| formula | symmetry | case | method | result |
|---|---|---|---|---|
| trigonal CoNi2PtSi5 | P3m1 | - | HSE06 | D(E) averaged from about 0.2 eV below to about 0.2 eV above EF 0.279 states/eV per atom |
| orthorhombic FeLi4N2 | Immm | - | MACE-MPA-0 (machine-learned potential) | volume per atom 12.4 A^3/atom |
| MgV2O5 | Cmcm | +1.2% uniaxial strain along [001] | PET-OMat-S (machine-learned potential) | strain energy per atom 0.500 meV per atom; uniaxial stress (+ tensile, − compressive) 1.058 GPa |
| tetragonal Ag2CoS4Sn | I-4 | (001)-plane biaxial strain: +0.5% | HSEsol | calculated Eg 1.79 eV |